First-principles data

PBEsol gives the lanthanum tin selenide La2SnSe5 (Pbam) (remark: without LO-TO splitting) a highest zone-center phonon frequency of 203 cm-1. MS-PBEl predicts that Ta on the U site in uranium antimonide U3Sb4 (I-43d) (1-in-12 replacement) (remark: doubtful: the cell isn't fully relaxed) has a substitution energy of 0.23 eV. PBEsol gives monoclinic Sr2SiO4 a formation energy of -3.12 eV/atom. In the lab, Sr2SiO4 (P21/c) shows a formation enthalpy of -2329 kJ/mol (monoclinic). HSE06 predicts that the (11-20) surface plane of CoCu intermetallic (R-3m) (5.0 Å thin film) (remark: doubtful: it includes the strain energy of another functional's geometry) has a surface energy of 1.62 J/m2. LDA predicts that Bi on the Al site (next to 6 Al and 8 Ru) in Ru2Al3 intermetallic (I4/mmm) (1-in-15 replacement) has a density of states within about 0.4 eV of the Fermi level of 0.258 states/eV per atom. r²SCAN predicts that hexagonal Pd2Ge has a lattice constant a of 6.677 Å, a lattice constant c of 3.514 Å, a density of 10.48 g/cm³, a mean distance to the nearest neighbour of 2.528 Å and a mean distance from Pd to its 4 nearest neighbours of 2.587 Å. In the lab, it shows a = 6.712, c = 3.408 Å (Fe2P type) and a density of 10.69 g/cm³ (Fe2P type, X-ray density). HSE06+D3(BJ) predicts that B on the Te site (site 3 of 3) in monoclinic As2Te3 (1-in-18 replacement) has a theoretical widest gap near the Fermi level of 0.325 eV and a theoretical gap between filled and empty levels of 0.000 eV. In the lab, undoped As2Te3 (C2/m) shows a band gap of 1.0 eV (298 K). r²SCAN predicts that the (10-11) Pu2O2S surface (P-3m1) (8.8 Å thin film) (remark: doubtful: the cell isn't fully relaxed) has an electron affinity of 2.23 eV. SCAN gives Sn on the As site (site 1 of 2) in SrLaAs2O8 (I-4) (1-in-4 replacement) a density of states within about 0.4 eV of the Fermi level of 0.842 states/eV per atom. r2SCAN+D3(BJ)-ATM gives a neutral Ge interstitial in Ge5Si3C6 (P1) (28-atom cell) a density of states within about 0.4 eV of the Fermi level of 0.092 states/eV per atom. PBEsol gives the (100) surface plane of Ta7Mo intermetallic (I4/mmm) (9.2 Å thin film) a work function of 4.79 eV. PBEsol gives Mo on the Ta site (site 2 of 2) in tantalum titanium vanadium carbide Ta3Ti2VC6 (P-1) (1-in-6 replacement) a density of states within about 0.4 eV of the Fermi level of 0.362 states/eV per atom. HSE06+D3(BJ) gives a neutral Se-site vacancy in ZrPtSe2Te2 (P-3m1) (24-atom host supercell, chemical potentials taken from the elemental phases) (remark: doubtful: it includes the strain energy of another functional's geometry) a formation energy of 4.06 eV. PBEsol gives Pd8Sn intermetallic (I4/mmm) (remark: without LO-TO splitting) a highest zone-center phonon frequency of 199 cm-1. vdW-DF3-opt1 predicts that the (001) surface of CaRhP (P213) (12.3 Å film) has a density of states within about 0.2 eV of the Fermi level of 0.499 states/eV per atom. r²SCAN predicts that Al substituting for Ga (next to 4 Ga and 8 Ni) in Ni5Ga3 (Cmmm) (1 in 12) has a density of states within about 0.4 eV of the Fermi level of 0.451 states/eV per atom. HSE06 gives the (11-20) surface of InGaP2 (R-3m) (6.0 Å film) an electron affinity of 4.54 eV. PBEsol gives Cd on the Pd site in ScPd intermetallic (Pm-3m) (1-in-16 replacement) a density of states within about 0.4 eV of the Fermi level of 0.730 states/eV per atom. r²SCAN predicts that Al substituting for Si in Na2In2SiS6 (Cc) (1 in 4) has a net spin moment of the cell of 1 μB and a largest spin moment on one atom of 0.320 μB. SevenNet-l3i5 (machine-learned potential) gives Nb6Al7 intermetallic (R-3m) a bulk modulus of 155 GPa. SCAN+rVV10 predicts that the (100) surface of Ca2MgPd2 (Immm) (10.8 Å film) has a work function of 3.25 eV. HSE06+D3(BJ) gives Sb on the Se site (site 3 of 5) in Hf4Se5Te3 (P3m1) (1-in-15 replacement) (remark: doubtful: the average over energy may be far from the value at the Fermi level itself, and can even change the other way) a density of states within about 0.4 eV of the Fermi level of 0.122 states/eV per atom. MS-PBEl gives Sb on the Sn site (next to 3 S, 2 Se and 1 Te) in Sn4S3Se2Te3 (Cm) (1-in-8 replacement) a density of states within about 0.4 eV of the Fermi level of 0.268 states/eV per atom. r²SCAN predicts that Ni3Au2In2 intermetallic (R-3m) has a lattice constant a of 4.340 Å and a lattice constant c of 20.23 Å.